Calculated properties

1. C–H bond cleavage in chemisorbed CH, leaving C and H adatoms on Mo(111): harmonic transition-state theory on RPBE//rev-vdW-DF2 log10 k_f(200 °C) in s⁻¹ 6.3, log10 k_f(300 °C) in s⁻¹ 7.5, log10 k_f(400 °C) in s⁻¹ 8.4, lg(k_rev/s⁻¹) at 300 °C, site-normalised, unit coverages 6.8
2. bond scission of adsorbed CH3C(C)C(CH2)CH2 that gives CH3C(C)C(CH)CH2* and H* on ruthenium (10-15): harmonic transition-state theory on RPBE//rev-vdW-DF2 log10 k_f(200 °C) in s⁻¹ 3.1, log10 k_f(300 °C) in s⁻¹ 4.8, log10 k_f(400 °C) in s⁻¹ 6.1, lg(k_rev/s⁻¹) at 300 °C, site-normalised, unit coverages 5.8
3. the reaction acac* + CH3OH* → Hacac* + CH3O* on Ir(211), Hacac: acetylacetone (enol), acac: acetylacetonate: harmonic transition-state theory on RPBE//rev-vdW-DF2 log10 of the forward rate constant in s⁻¹ at 200 °C, per site at unit coverages 6.3, log10 of the forward rate constant in s⁻¹ at 300 °C, per site at unit coverages 7.3, log10 of the forward rate constant in s⁻¹ at 400 °C, per site at unit coverages 8.0, lg(k_rev/s⁻¹) at 300 °C, site-normalised, unit coverages 8.2
4. the reaction CH3OH* → CH3O* + H* on Rh(111) precovered with 3.0 CH2CHCH2 per nm², 1.01 nm² cell: harmonic transition-state theory on r²SCAN+rVV10//rev-vdW-DF2 (remark: the same calculation in rev-vdW-DF2 missed its lab check on clean surfaces' barriers; the slab's lower magnetic state isn't used) log10 k_f(200 °C) in s⁻¹ 6.8, log10 k_f(300 °C) in s⁻¹ 7.6, log10 k_f(400 °C) in s⁻¹ 8.2, lg(k_rev/s⁻¹) at 300 °C, site-normalised, unit coverages 5.5